Computed values

formula	symmetry	system	method	remark	total spin population on the Hf atoms [electrons]	total spin population on the O atoms [electrons]	total spin population on the Sn atoms [electrons]	total spin population on the Ta atoms [electrons]
monoclinic HfO2	P21/c	Sn on Hf's site next to Ta on Hf's site, charge 0, spin 1/2, about C1 symmetry	DD-PBE0 on HSE06 geometries	this charge is never the stable one	0.07	0.47	0.37	0.09